{"formula": "wurtzite aluminum nitride", "sg": "P6₃mc, #186", "case": "substitutional Zr on the Al site next to the N vacancy, charge -1, spin 1/2, about Cs symmetry, nucleus: Al with 4 N at 1.87 to 1.90 Å, 3.32 Å from the atom with the most spin, mean of 2 alike", "xc": "PBEsol on HSE06 geometries", "remark": "the isotropic part lacks core polarization", "²⁷Al isotropic hyperfine coupling constant [MHz]": 8.94, "²⁷Al anisotropic hyperfine constant b (A∥ = a + 2b) [MHz]": 0.77}
{"formula": "alpha-alumina", "case": "substitutional Hf on the Al site next to the O vacancy, charge 0, spin 1/2, about C1 symmetry, nucleus: Al with 5 O at 1.88 to 2.02 Å, 2.91 Å from the atom with the most spin", "xc": "r²SCAN on HSE06 geometries", "remark": "the isotropic part lacks core polarization", "²⁷Al isotropic hyperfine coupling constant [MHz]": 179, "²⁷Al anisotropic hyperfine constant b (A∥ = a + 2b) [MHz]": 10.5}